{"formula": "Sr2Au3In4Bi", "sg": "P-4m2", "xc": "r²SCAN", "width of hyperbolic range [eV]": 0.00, "mean interband ε2 from 800 to 2500 nm": 45}
{"formula": "SrIr2Zn3", "sg": "Cmcm", "xc": "r²SCAN", "width of hyperbolic range [eV]": 0.00, "mean interband ε2 from 800 to 2500 nm": 34}
{"formula": "HfZr6Nb", "sg": "Amm2", "xc": "r²SCAN", "width of hyperbolic range [eV]": 0.00, "mean interband ε2 from 800 to 2500 nm": 59}
{"formula": "Mg2TiPd9", "sg": "P4/mmm", "xc": "r²SCAN", "width of hyperbolic range [eV]": 0.00, "mean interband ε2 from 800 to 2500 nm": 33}
{"formula": "ZrNb2Ge", "sg": "Cmcm", "xc": "r²SCAN", "width of hyperbolic range [eV]": 0.00, "mean interband ε2 from 800 to 2500 nm": 47}
{"formula": "La5Rh2Au5", "sg": "C2/m", "xc": "r²SCAN", "width of hyperbolic range [eV]": 0.00, "mean interband ε2 from 800 to 2500 nm": 36}
{"formula": "Sn3SbTe4", "sg": "I4/mmm", "xc": "r²SCAN+rVV10", "width of hyperbolic range [eV]": 0.00, "mean interband ε2 from 800 to 2500 nm": 65}
{"formula": "CaY2Ir9", "sg": "R-3m", "xc": "r²SCAN", "width of hyperbolic range [eV]": 0.00, "mean interband ε2 from 800 to 2500 nm": 57}
{"formula": "Ba3Ag2Ga2", "sg": "C2/m", "xc": "r²SCAN", "width of hyperbolic range [eV]": 0.00, "mean interband ε2 from 800 to 2500 nm": 21}
{"formula": "CaMg2In5", "sg": "I4/mmm", "xc": "r²SCAN", "width of hyperbolic range [eV]": 0.00, "mean interband ε2 from 800 to 2500 nm": 62}
{"formula": "Sc6GaS4", "sg": "Cmcm", "xc": "r²SCAN", "width of hyperbolic range [eV]": 0.00, "mean interband ε2 from 800 to 2500 nm": 32}
{"formula": "Ba2Te3", "sg": "I41/amd", "xc": "r²SCAN+rVV10", "width of hyperbolic range [eV]": 1.03, "mean interband ε2 from 800 to 2500 nm": 5.1}